Calculated properties

Within HSE06//r2SCAN+rVV10, hydroxylated m-HfO2(-111) with 2.3 terminal and 2.3 bridging OH/nm² (A = 1.31 nm² per surface cell) is found to have a vacuum-referenced VBM of the slab's upper half of -7.74 eV and a lowest unoccupied eigenvalue of the upper half of the slab, aligned to the vacuum level of -1.76 eV.